Calculated properties

the reaction H2* → 2 H* on Mo(110) precovered with 3.6 PF3 per nm², 1.12 nm² cell; harmonic transition-state theory on r2SCAN+rVV10//rev-vdW-DF2 (remark: the same calculation in rev-vdW-DF2 missed its lab check on clean surfaces' barriers; any barrier to entering the layer is left out); log10 of the reaction probability per collision from the gas (300 °C, if the layer doesn't block it) 0.0
amorphous In-Ga-Zn-O (In:Ga:Zn = 4:1:1), In atom (bonded to 5 O; to 6 O without the defect; 3.63 Å from the defect) at an O vacancy holding one H (charge +1; as H on metal; the missing O was bonded to 3 In; nearest metals In at 2.1 Å, In at 2.2 Å, In at 2.2 Å, In at 3.0 Å and In at 3.5 Å); r2SCAN (remark: not checked against measurements; a learned potential made the glass; without the cell's charged background, about 0.2 eV higher per unit of positive charge; with the core hole its sign may differ); initial-state In 1s binding-energy shift (relative to its element's mean in the defect-free film) 0.36 eV; initial-state In 1s binding-energy shift (relative to the same atom without the defect) 0.04 eV
bare Nb(110), ordered monolayer of the thiol C4H10S (R-SH → RS* + ½ H2, R = butyl); optB88-vdW on rev-vdW-DF2 geometries (remark: this kind of calculation missed its lab check); packing density with the lowest energy per molecule (out of 3.72, 4.34 and 5.21) 4.34 molecules/nm²
2×1-reconstructed Si$_{0.5}$Ge$_{0.5}$(100) surface, one F per dimer atom, etch step F2(g) → F (on a further Ge) + F (on its neighbour Ge and a further Ge), with the surface's Ge-Ge parted (the first reaction of F2 near the Si-Ge back bond of (*Ge)2SiF2; once the site has reacted with 1 F2), near the site: one Ge atom starts bonded to Si at 2.37, Ge at 2.43, Ge at 2.44, Ge at 2.44 Å, 1.22 nm² cell; r2SCAN+rVV10 (remark: this method missed its lab check on barriers; another bond may react more easily; one random arrangement of the alloy); activation barrier (from the adsorbed state) 0.05 eV; transition-state energy (relative to the separated reactants) -0.19 eV; reverse barrier 4.49 eV; overall barrier (largest rise from any state to a later one) 0.05 eV